Simulation summary

At the r²SCAN level, Hf2GeAs3 (space group P-4m2) shows a net spin moment of 0.0 μB per atom.